formula	symmetry	system	theory	remark	result
ScAl	Pm-3m, #221	In solute, chemical-potential range limited by precipitation of the pure elements or by vacancies forming spontaneously, without other compounds as competing phases	PBEsol on r2SCAN geometries	the same calculation in r2SCAN missed its lab check; this route is in doubt	equilibrium activation energy for diffusion by the Sc vacancy mechanism, relative to its most stable site (Sc-rich limit) 4.77 eV; equilibrium E_a for Al-vacancy-assisted diffusion from the ground-state site, Sc-rich 3.10 eV; equilibrium E_a for Sc-vacancy-assisted diffusion from the ground-state site, Al-rich 1.97 eV; equilibrium activation energy for diffusion by the Al vacancy mechanism, relative to its most stable site (Al-rich limit) 4.04 eV
bare (-111) surface of monoclinic ZrO2	-	Cl atom (in ClOS; bonded to S, and to Zr of the surface) of reacted SOCl2 (split into ClOS (on O and Zr) and Cl (on Zr)), coverage = 0.75/nm2	PBEsol ΔSCF on r2SCAN+rVV10 geometries	its lab check passed, but had no case like this; other products may be lower	Cl 2p3/2 binding energy (referenced to the vacuum level of the adsorbate-free surface, calibrated to one measured line) 203.95 eV